First-principles data

Formula	Symmetry	Theory	CIELAB lightness L*	CIE a*	b* (CIELAB color)	CIELAB chroma C*
Mg7Sn	P-6m2	DFT-r2SCAN	94	0.00	0.00	0.00
Y₂ZrIr₄Ge₃	P4̄m2, #115	DFT-r2SCAN	72	1	-6	6
YbNiGa	Pnma	DFT-r2SCAN	80	0.00	1	1
MnPdPt₄As	P4/mmm, #123	DFT-r2SCAN	83	1	2	2
Y₄RuRh	C2/c, #15	DFT-r2SCAN	75	0.00	-3	3
FeCoP	P6̄2m, #189	DFT-r2SCAN	78	0.00	0.00	0.00
CaY5Ag6	Cmmm	DFT-r2SCAN	69	12	3	12
La2MgPt3Ga4	P-4m2	DFT-r2SCAN	77	3	2	3
Nb₄SbS₈	P6₃/mmc, #194	DFT-r2SCAN	68	-1	-1	2
CuMn₂O₆	P3̄1m, #162	r²SCAN+U	62	-2	4	4
La₃Pt₂Cu₄	C2/m, #12	DFT-r2SCAN	72	-1	-6	6
LaIr	Pnma, #62	DFT-r2SCAN	82	1	1	1
Mn4AuS8	F-43m	DFT-r2SCAN	67	2	-2	3
Ba2Sr2Zn3	R-3m	DFT-r2SCAN	79	-5	5	7
SrYPt₂P₂	P3̄m1, #164	DFT-r2SCAN	71	2	16	16
SrMgZn₁₁	C2/m, #12	DFT-r2SCAN	90	0.00	0.00	0.00
MgPt6Sb	P4/mmm	DFT-r2SCAN	82	-3	0.00	3
BaAl2Ge2	Pnma	DFT-r2SCAN	79	-1	-2	2
Am₂Pd₂Zn	Immm, #71	DFT-r2SCAN	77	2	2	3
Sc₄IrZn₂Ga	R3̄m, #166	DFT-r2SCAN	74	1	5	5
La₃Pd₇P₄	C2/m, #12	DFT-r2SCAN	73	1	1	2
Sc₃PtGaAl₂Ge₂	Amm2, #38	DFT-r2SCAN	77	-3	1	3
Hf₂Pd₂Al	P4/mbm, #127	DFT-r2SCAN	79	3	1	3
Li₈AuIn₂	R3̄m, #166	DFT-r2SCAN	91	-7	20	21